Computed values

Ga2Si2O7 [C2/m]
functional: DFT-r2SCAN
formation energy from the elements: -2.54 eV/atom

NbSiSb [P4/nmm]
functional: rev-vdW-DF2
formation energy from the elements: -0.43 eV/atom

MoRe2B2 [P4/mbm]
functional: DFT-r2SCAN
formation energy from the elements: -0.14 eV/atom

Sc3As2S [Immm]
functional: DFT-r2SCAN
formation energy from the elements: -1.80 eV/atom

B2OS2 [C2/c]
functional: r2SCAN+rVV10
formation energy from the elements: -1.07 eV/atom

Ti2LaLiO6 [R3]
functional: r2SCAN+rVV10
formation energy from the elements: -3.36 eV/atom

K4ZrSe4 [P-43m]
functional: DFT-r2SCAN
formation energy from the elements: -1.45 eV/atom

LiHCl2 [Fdd2]
functional: DFT-r2SCAN
formation energy from the elements: -1.27 eV/atom